Simulation summary

With r2SCAN+rVV10, we obtain for KGaSb4 (Pnma) a magnetization M of 0.0 μB per atom.